First-principles data

the reaction CH3N* → CH3* + N* on Si-terminated NiSi2(111) | harmonic transition-state theory on rev-vdW-DF2 (remark: this method missed its lab check on barriers) | log10 of the forward rate constant in s⁻¹ (200 °C) -7.2 | log10 of the forward rate constant in s⁻¹ (300 °C) -3.4 | log10 of the forward rate constant in s⁻¹ (400 °C) -0.8 | log10 of the backward rate constant in s⁻¹ (300 °C, per site at unit coverages) -5.7
CH<sub>3</sub>NH* → CH<sub>3</sub>* + NH* on Al-terminated RuAl(100) | harmonic transition-state theory on RPBE//rev-vdW-DF2 | log10 of the forward rate constant in s⁻¹ (200 °C) -9.4 | log10 of the forward rate constant in s⁻¹ (300 °C) -5.2 | log10 of the forward rate constant in s⁻¹ (400 °C) -2.3 | log10 of the backward rate constant in s⁻¹ (300 °C, per site at unit coverages) -6.8
*CH<sub>2</sub>CHCHCH<sub>2</sub>O + *O → *CH<sub>2</sub>CHCHCHO + *OH on Ru(0001) | harmonic transition-state theory on optB88-vdW//rev-vdW-DF2 (remark: the same calculation in rev-vdW-DF2 missed its lab check on barriers) | log10 of the forward rate constant in s⁻¹ (200 °C, per site at unit coverages) -3.4 | log10 of the forward rate constant in s⁻¹ (300 °C, per site at unit coverages) -0.5 | log10 of the forward rate constant in s⁻¹ (400 °C, per site at unit coverages) 1.6 | log10 of the backward rate constant in s⁻¹ (300 °C, per site at unit coverages) 1.2
Rh(211): NHNH* → 2 NH* | harmonic transition-state theory on optB88-vdW//rev-vdW-DF2 (remark: the same calculation in rev-vdW-DF2 missed its lab check on barriers) | log10 of the forward rate constant in s⁻¹ (200 °C) 6.0 | log10 of the forward rate constant in s⁻¹ (300 °C) 7.3 | log10 of the forward rate constant in s⁻¹ (400 °C) 8.2 | log10 of the backward rate constant in s⁻¹ (300 °C, per site at unit coverages) -3.2 | log10 of the reaction probability per collision from the gas (300 °C) 0.0
SiO* + * → O* + Si* on Al/Rh-terminated RhAl(110), with * a surface site | harmonic transition-state theory on rev-vdW-DF2 (remark: this method missed its lab check on barriers) | log10 of the forward rate constant in s⁻¹ (200 °C) 5.9 | log10 of the forward rate constant in s⁻¹ (300 °C) 7.1 | log10 of the forward rate constant in s⁻¹ (400 °C) 8.0 | log10 of the backward rate constant in s⁻¹ (300 °C, per site at unit coverages) 10.8 | log10 of the reaction probability per collision from the gas (300 °C) 0.0
H transfer from adsorbed H<sub>2</sub>O to adsorbed acac, giving Hacac* + OH*, on Mo(111), Hacac: acetylacetone (enol), acac: acetylacetonate | harmonic transition-state theory on RPBE//rev-vdW-DF2 | log10 of the forward rate constant in s⁻¹ (200 °C, per site at unit coverages) 10.7 | log10 of the forward rate constant in s⁻¹ (300 °C, per site at unit coverages) 11.0 | log10 of the forward rate constant in s⁻¹ (400 °C, per site at unit coverages) 11.2 | log10 of the backward rate constant in s⁻¹ (300 °C, per site at unit coverages) 13.1
the reaction Al(N(CH3)2)3* + IrCl(CO)3* → Al(N(CH3)2)3Cl* + Ir(CO)3* on Al/Ir-terminated IrAl(110) | harmonic transition-state theory on rev-vdW-DF2 (remark: this method missed its lab check on barriers; a much lower path may exist) | log10 of the forward rate constant in s⁻¹ (200 °C, per site at unit coverages) -2.2 | log10 of the forward rate constant in s⁻¹ (300 °C, per site at unit coverages) 0.2 | log10 of the forward rate constant in s⁻¹ (400 °C, per site at unit coverages) 1.8 | log10 of the backward rate constant in s⁻¹ (300 °C, per site at unit coverages) -2.4
the reaction CO2* → CO* + O* on Si-terminated tetragonal WSi2(112) | harmonic transition-state theory on rev-vdW-DF2 (remark: this method missed its lab check on barriers) | log10 of the forward rate constant in s⁻¹ (200 °C) 6.7 | log10 of the forward rate constant in s⁻¹ (300 °C) 8.0 | log10 of the forward rate constant in s⁻¹ (400 °C) 8.9 | log10 of the reaction probability per collision from the gas (300 °C) -0.4
dissociation of adsorbed CH<sub>3</sub>CO into adsorbed CH<sub>3</sub>C and adsorbed O on the Ru/Si-terminated (110) surface of CsCl-type RuSi | harmonic transition-state theory on RPBE//rev-vdW-DF2 | log10 of the forward rate constant in s⁻¹ (200 °C) -3.6 | log10 of the forward rate constant in s⁻¹ (300 °C) -0.9 | log10 of the forward rate constant in s⁻¹ (400 °C) 1.0 | log10 of the backward rate constant in s⁻¹ (300 °C, per site at unit coverages) 1.3
the reaction WOI* → WI* + O* on W(110) | harmonic transition-state theory on r²SCAN+rVV10//rev-vdW-DF2 (remark: the same calculation in rev-vdW-DF2 missed its lab check on barriers) | log10 of the forward rate constant in s⁻¹ (200 °C) 4.8 | log10 of the forward rate constant in s⁻¹ (300 °C) 6.1 | log10 of the forward rate constant in s⁻¹ (400 °C) 7.0
reaction Ni(iPr-dad)2* → Ni(CH3CH(CH3)NCHCHNC(CH3)CH3)(iPr-dad)* + H* on Al/Ni-terminated NiAl(110), iPr-dad: 1,4-diisopropyl-1,4-diazabutadiene | harmonic transition-state theory on r²SCAN+rVV10//rev-vdW-DF2 (remark: the same calculation in rev-vdW-DF2 missed its lab check on barriers) | log10 of the forward rate constant in s⁻¹ (200 °C) 10.9 | log10 of the forward rate constant in s⁻¹ (300 °C) 11.2 | log10 of the forward rate constant in s⁻¹ (400 °C) 11.3 | log10 of the backward rate constant in s⁻¹ (300 °C, per site at unit coverages) -2.2 | log10 of the reaction probability per collision from the gas (300 °C) 0.0
elementary step IrF* → Ir* + F* on Ir(111) in the presence of 3.9 preadsorbed C* per nm², 1.03 nm² cell | harmonic transition-state theory on RPBE//rev-vdW-DF2 (remark: the saddle has no imaginary mode on a rigid slab; the layer rearranges into a higher form than its reference, and a lower one may exist; the search may have missed a lower arrangement of the layer) | log10 of the forward rate constant in s⁻¹ (200 °C) -7.9 | log10 of the forward rate constant in s⁻¹ (300 °C) -4.4 | log10 of the forward rate constant in s⁻¹ (400 °C) -2.0 | log10 of the backward rate constant in s⁻¹ (300 °C, per site at unit coverages) 9.2
SiClI(ads) → SiCl(ads) + I(ads) on Si-terminated IrSi(011) (axes b < a < c) | harmonic transition-state theory on r²SCAN+rVV10//rev-vdW-DF2 (remark: the same calculation in rev-vdW-DF2 missed its lab check on barriers; no saddle, as the path falls straight to the products) | log10 of the forward rate constant in s⁻¹ (200 °C) 9.4 | log10 of the forward rate constant in s⁻¹ (300 °C) 10.0 | log10 of the forward rate constant in s⁻¹ (400 °C) 10.4 | log10 of the backward rate constant in s⁻¹ (300 °C, per site at unit coverages) 10.4
*CH<sub>3</sub>CHCH + *O → *CH<sub>3</sub>CHC + *OH on Co(0001) | harmonic transition-state theory on optB88-vdW//rev-vdW-DF2 (remark: the same calculation in rev-vdW-DF2 missed its lab check on barriers) | log10 of the forward rate constant in s⁻¹ (200 °C, per site at unit coverages) 3.2 | log10 of the forward rate constant in s⁻¹ (300 °C, per site at unit coverages) 5.0 | log10 of the forward rate constant in s⁻¹ (400 °C, per site at unit coverages) 6.2 | log10 of the backward rate constant in s⁻¹ (300 °C, per site at unit coverages) 4.7
I atom transfer from adsorbed SiCl<sub>2</sub>I<sub>2</sub> to the Si-terminated (112) surface of tetragonal MoSi<sub>2</sub>, leaving SiCl<sub>2</sub>I* | harmonic transition-state theory on rev-vdW-DF2 (remark: this method missed its lab check on barriers; an adsorbate has partly split) | log10 of the forward rate constant in s⁻¹ (200 °C) 10.9 | log10 of the forward rate constant in s⁻¹ (300 °C) 11.2 | log10 of the forward rate constant in s⁻¹ (400 °C) 11.4
the reaction Mo(NH)F3* → MoF3* + NH* on Mo/N-terminated β-Mo2N(001) | harmonic transition-state theory on rev-vdW-DF2 (remark: this method missed its lab check on barriers) | log10 of the forward rate constant in s⁻¹ (200 °C) -4.6 | log10 of the forward rate constant in s⁻¹ (300 °C) -1.5 | log10 of the forward rate constant in s⁻¹ (400 °C) 0.6 | log10 of the backward rate constant in s⁻¹ (300 °C, per site at unit coverages) 2.9
the reaction Al(CH3)* + H* → Al* + CH4* on Al-terminated θ-CuAl2(001) | harmonic transition-state theory on r²SCAN+rVV10//rev-vdW-DF2 (remark: the same calculation in rev-vdW-DF2 missed its lab check on barriers; a lower minimum lies just before the saddle) | log10 of the forward rate constant in s⁻¹ (200 °C, per site at unit coverages) -4.5 | log10 of the forward rate constant in s⁻¹ (300 °C, per site at unit coverages) -1.6 | log10 of the forward rate constant in s⁻¹ (400 °C, per site at unit coverages) 0.5
reaction ZrCl* + H* → Zr* + HCl* on Si-terminated ZrSi2(021) (axes c < a < b) | harmonic transition-state theory on optB88-vdW//rev-vdW-DF2 (remark: the same calculation in rev-vdW-DF2 missed its lab check on barriers; probably too high; no saddle, and the path may rise further) | log10 of the forward rate constant in s⁻¹ (200 °C, per site at unit coverages) -15.6 | log10 of the forward rate constant in s⁻¹ (300 °C, per site at unit coverages) -10.5 | log10 of the forward rate constant in s⁻¹ (400 °C, per site at unit coverages) -6.8
SiCl<sub>2</sub>* → SiCl* + Cl* on Cu(111) | harmonic transition-state theory on rev-vdW-DF2 (remark: this method missed its lab check on barriers) | log10 of the forward rate constant in s⁻¹ (200 °C) 9.3 | log10 of the forward rate constant in s⁻¹ (300 °C) 9.8 | log10 of the forward rate constant in s⁻¹ (400 °C) 10.2 | log10 of the backward rate constant in s⁻¹ (300 °C, per site at unit coverages) 9.6 | log10 of the reaction probability per collision from the gas (300 °C) 0.0
splitting of surface-bound CH<sub>3</sub>O into surface-bound HCHO and one hydrogen adatom on the nickel/silicon-terminated (010) face of NiSi (b the shortest axis, c the longest) | harmonic transition-state theory on RPBE//rev-vdW-DF2 | log10 of the forward rate constant in s⁻¹ (200 °C) -1.6 | log10 of the forward rate constant in s⁻¹ (300 °C) 0.7 | log10 of the forward rate constant in s⁻¹ (400 °C) 2.3 | log10 of the backward rate constant in s⁻¹ (300 °C, per site at unit coverages) 0.1
SiH<sub>3</sub>SiHSiH<sub>3</sub>* → SiH<sub>3</sub>SiH* + SiH<sub>3</sub>* on Si-terminated Mo<sub>3</sub>Si(110) | harmonic transition-state theory on rev-vdW-DF2 (remark: this method missed its lab check on barriers; an adsorbate has partly split) | log10 of the forward rate constant in s⁻¹ (200 °C) 8.7 | log10 of the forward rate constant in s⁻¹ (300 °C) 9.5 | log10 of the forward rate constant in s⁻¹ (400 °C) 10.0 | log10 of the backward rate constant in s⁻¹ (300 °C, per site at unit coverages) 3.0
*Al(CH<sub>3</sub>)<sub>2</sub>Cl + *TaI<sub>5</sub> → *Al(CH<sub>3</sub>)<sub>2</sub>ClI + *TaI<sub>4</sub> on Al-terminated Al<sub>3</sub>Ta(110) | harmonic transition-state theory on rev-vdW-DF2 (remark: this method missed its lab check on barriers; close to its periodic image, so may depend on the cell's size; further bonds break past the saddle) | log10 of the forward rate constant in s⁻¹ (200 °C, per site at unit coverages) 3.6 | log10 of the forward rate constant in s⁻¹ (300 °C, per site at unit coverages) 5.0 | log10 of the forward rate constant in s⁻¹ (400 °C, per site at unit coverages) 6.0 | log10 of the backward rate constant in s⁻¹ (300 °C, per site at unit coverages) -4.7
bond-breaking step that turns adsorbed C<sub>2</sub>H<sub>5</sub> into adsorbed CH<sub>3</sub>CH plus hydrogen adatom on Al/Sc-terminated Al<sub>3</sub>Sc(111) | harmonic transition-state theory on rev-vdW-DF2 (remark: this method missed its lab check on barriers) | log10 of the forward rate constant in s⁻¹ (200 °C) 4.8 | log10 of the forward rate constant in s⁻¹ (300 °C) 6.2 | log10 of the forward rate constant in s⁻¹ (400 °C) 7.3 | log10 of the backward rate constant in s⁻¹ (300 °C, per site at unit coverages) 2.4
decomposition HI* → H* + I* on the Si-terminated RhSi(011) slab (MnP prototype, axes b < a < c) | harmonic transition-state theory on r²SCAN+rVV10//rev-vdW-DF2 (remark: the same calculation in rev-vdW-DF2 missed its lab check on barriers; the saddle is mainly another motion than the bond's breaking) | log10 of the forward rate constant in s⁻¹ (200 °C) 11.0 | log10 of the forward rate constant in s⁻¹ (300 °C) 11.4 | log10 of the forward rate constant in s⁻¹ (400 °C) 11.6 | log10 of the backward rate constant in s⁻¹ (300 °C, per site at unit coverages) 0.3 | log10 of the reaction probability per collision from the gas (300 °C) -0.1